Simulation summary

compound & space group & method & result \\
\hline
Sc3Ru2In & P4/mmm, tetragonal & r²SCAN & elastic constant (C11) 214 GPa; elastic constant (C12) 66.7 GPa; elastic constant (C13) 84.2 GPa; elastic constant (C33) 137 GPa; elastic constant (C44) 57.7 GPa; elastic constant (C66) 55.5 GPa \\
Heusler Ni2HfAl & Fm-3m, cubic & r²SCAN & elastic constant (C11) 238 GPa; elastic constant (C12) 141 GPa; elastic constant (C44) 50.9 GPa \\
La2NiPd & P21/m, monoclinic & r²SCAN & elastic constant (C46) 3.3 GPa \\
Sc5GeSe5 & C2/m, monoclinic & r²SCAN & elastic constant (C46) -0.3 GPa \\
MgHfZnSn & Pmmm, orthorhombic & r²SCAN & elastic constant (C11) 167 GPa; elastic constant (C12) 71.3 GPa; elastic constant (C13) 53.9 GPa; elastic constant (C22) 156 GPa; elastic constant (C23) 40.6 GPa; elastic constant (C33) 147 GPa \\
Gd5Sn3 & P63/mcm, hexagonal & r²SCAN & elastic constant (C11) 122 GPa; elastic constant (C12) 45.9 GPa; elastic constant (C13) 28.3 GPa; elastic constant (C33) 98.0 GPa; elastic constant (C44) 36.2 GPa \\
Nb3Se5 & P1, triclinic & r²SCAN & elastic constant (C44) 49.7 GPa; elastic constant (C55) 57.6 GPa; elastic constant (C66) 49.3 GPa; elastic constant (C14) 3.8 GPa; elastic constant (C15) -0.5 GPa; elastic constant (C16) 2.3 GPa \\
LaHfSbO6 & P-31c, trigonal & r²SCAN & elastic constant (C11) 264 GPa; elastic constant (C12) 130 GPa; elastic constant (C13) 94.9 GPa; elastic constant (C33) 152 GPa; elastic constant (C44) 58.4 GPa; elastic constant (C15) 20.1 GPa \\
Sc4NiAl12 & Im-3m, cubic & r²SCAN & elastic constant (C11) 197 GPa; elastic constant (C12) 47.9 GPa; elastic constant (C44) 73.2 GPa \\
Y4ZnS3 & I4/mmm, tetragonal & r²SCAN & elastic constant (C11) 198 GPa; elastic constant (C12) 29.8 GPa; elastic constant (C13) 24.8 GPa; elastic constant (C33) 199 GPa; elastic constant (C44) 38.0 GPa; elastic constant (C66) 36.2 GPa \\
TlCr2V3S8 & Cm, monoclinic & r²SCAN & elastic constant (C11) 110 GPa; elastic constant (C12) 31.8 GPa; elastic constant (C13) 40.3 GPa; elastic constant (C22) 144 GPa; elastic constant (C23) 37.2 GPa; elastic constant (C33) 110 GPa \\
Ca3Au2Sn2 & C2/m, monoclinic & r²SCAN & elastic constant (C11) 85.5 GPa; elastic constant (C12) 35.9 GPa; elastic constant (C13) 35.4 GPa; elastic constant (C22) 79.3 GPa; elastic constant (C23) 35.5 GPa; elastic constant (C33) 79.7 GPa \\
BaGa2Ge2O8 & C2/c, monoclinic & r²SCAN & elastic constant (C46) -2.2 GPa \\
La2FeN3 & Immm, orthorhombic & r²SCAN & elastic constant (C44) 93.5 GPa; elastic constant (C55) 76.1 GPa; elastic constant (C66) 83.0 GPa \\
Ba8PdAg2 & C2/m & r²SCAN & elastic constant (C46) 1.7 GPa \\
LaGaC & C2/m & r²SCAN & elastic constant (C11) 159 GPa; elastic constant (C12) 39.3 GPa; elastic constant (C13) 49.8 GPa; elastic constant (C22) 155 GPa; elastic constant (C23) 46.1 GPa; elastic constant (C33) 113 GPa \\
ScAg2In4 & P4/mmm, tetragonal & r²SCAN & elastic constant (C11) 120 GPa; elastic constant (C12) 32.7 GPa; elastic constant (C13) 55.5 GPa; elastic constant (C33) 108 GPa; elastic constant (C44) 35.8 GPa; elastic constant (C66) 18.8 GPa \\
Cd(C2H6OS)2(SCN)2 & P-1, triclinic & r2SCAN+rVV10 & elastic constant (C44) 8.4 GPa; elastic constant (C55) 6.7 GPa; elastic constant (C66) 5.2 GPa; elastic constant (C14) 1.2 GPa; elastic constant (C15) -7.3 GPa; elastic constant (C16) 2.7 GPa \\
CsAg2I3 & Pnma, orthorhombic & r2SCAN+rVV10 & elastic constant (C11) 15.3 GPa; elastic constant (C12) 11.5 GPa; elastic constant (C13) 10.2 GPa; elastic constant (C22) 27.0 GPa; elastic constant (C23) 15.4 GPa; elastic constant (C33) 19.6 GPa \\
Mg8RhGe2 & C2/m, monoclinic & r²SCAN & elastic constant (C46) -6.4 GPa \\
PtSi3P2 & P1, triclinic & r²SCAN & elastic constant (C11) 208 GPa; elastic constant (C12) 79.2 GPa; elastic constant (C13) 99.8 GPa; elastic constant (C22) 280 GPa; elastic constant (C23) 62.7 GPa; elastic constant (C33) 235 GPa \\
C10H10Li2O8S2 & P21/c, monoclinic & r2SCAN+rVV10 & elastic constant (C46) 3.3 GPa \\
CoW(PO4)2 & P21/m, monoclinic & r2SCAN+U & elastic constant (C11) 97.2 GPa; elastic constant (C12) 26.0 GPa; elastic constant (C13) 42.5 GPa; elastic constant (C22) 176 GPa; elastic constant (C23) 18.1 GPa; elastic constant (C33) 98.0 GPa \\
Sr2Pd3AgGa4 & P-4m2, tetragonal & r²SCAN & elastic constant (C11) 118 GPa; elastic constant (C12) 47.4 GPa; elastic constant (C13) 77.2 GPa; elastic constant (C33) 98.2 GPa; elastic constant (C44) 29.0 GPa; elastic constant (C66) 10.6 GPa \\
ZnMnSnO4 & Imma, orthorhombic & r2SCAN+U & elastic constant (C44) 85.8 GPa; elastic constant (C55) 67.9 GPa; elastic constant (C66) 45.5 GPa \\
Au3Sn4 & C2/m, monoclinic & r²SCAN & elastic constant (C46) -2.3 GPa \\
YHfPd2 & P4/mmm, tetragonal & r²SCAN & elastic constant (C11) 158 GPa; elastic constant (C12) 97.2 GPa; elastic constant (C13) 97.9 GPa; elastic constant (C33) 160 GPa; elastic constant (C44) 27.6 GPa; elastic constant (C66) 44.0 GPa \\
La2MgC & P63/mmc, hexagonal & r²SCAN & elastic constant (C11) 63.1 GPa; elastic constant (C12) 33.8 GPa; elastic constant (C13) 16.1 GPa; elastic constant (C33) 65.7 GPa; elastic constant (C44) 6.4 GPa \\
Ca2NiSi3 & Fmmm, orthorhombic & r²SCAN & elastic constant (C44) 39.0 GPa; elastic constant (C55) 66.7 GPa; elastic constant (C66) 38.9 GPa \\
Ta3V8Mo & P3m1, trigonal & r²SCAN & elastic constant (C11) 326 GPa; elastic constant (C12) 156 GPa; elastic constant (C13) 168 GPa; elastic constant (C33) 300 GPa; elastic constant (C44) 67.9 GPa; elastic constant (C14) -1.1 GPa \\
CuSeO3 & P-1, triclinic & r²SCAN & elastic constant (C11) 94.8 GPa; elastic constant (C12) 18.1 GPa; elastic constant (C13) 27.0 GPa; elastic constant (C22) 19.0 GPa; elastic constant (C23) 18.1 GPa; elastic constant (C33) 67.4 GPa \\
MnGaIrO6 & C2/c, monoclinic & r2SCAN+U & elastic constant (C46) -2.8 GPa \\